With r2SCAN meta-GGA, we obtain for V2GeC (space group P63/mmc) (wavelength: 1000, thickness: 10) a b* color value (+ yellow, − blue) of 6, a C*<sub>ab</sub> of 8, a solar absorption efficiency of a flat surface of 44 %, a daylight transmittance at a film thickness of 10 nm of 29 %, a width of the energy window where the principal components of Re ε differ in sign of 0.00 eV and a polarization contrast in reflectance at 1000 nm of 1 points.
Calculations on tetragonal GaGe<sub>2</sub> (space group I4<sub>1</sub>/amd) (wavelength: 830, thickness: 10) with r2SCAN meta-GGA yield a b* color value (+ yellow, − blue) of 1, a C*<sub>ab</sub> of 12, a solar absorption efficiency of a flat surface of 48 %, a daylight transmittance at a film thickness of 10 nm of 58 %, a width of the energy window where the principal components of Re ε differ in sign of 0.00 eV and a polarization contrast in reflectance at 830 nm of 14 points.
With r2SCAN+rVV10, we obtain for tetragonal SnIn<sub>22</sub>ZnO<sub>32</sub> (space group P-42m) (wavelength: 555, thickness: 200) a b* color value (+ yellow, − blue) of 5, a C*<sub>ab</sub> of 17, a solar absorption efficiency of a flat surface of 73 %, a daylight transmittance at a film thickness of 200 nm of 10 %, a width of the energy window where the principal components of Re ε differ in sign of 0.00 eV and a polarization contrast in reflectance at 555 nm of 1 points.
Calculations on rhombohedral RhSm<sub>2</sub>Ca<sub>5</sub> (space group R-3m) (wavelength: 633, thickness: 10) with DFT (PBEsol) yield a b* color value (+ yellow, − blue) of 8, a C*<sub>ab</sub> of 9, a solar absorption efficiency of a flat surface of 39 %, a daylight transmittance at a film thickness of 10 nm of 47 %, a width of the energy window where the principal components of Re ε differ in sign of 0.00 eV and a polarization contrast in reflectance at 633 nm of 2 points.